Simulation summary

At the HSE06 level, In8PoS7Se4 (P1, No. 1) (far pair) shows a minimum distance between the two polonium atoms of 6.107 angstrom.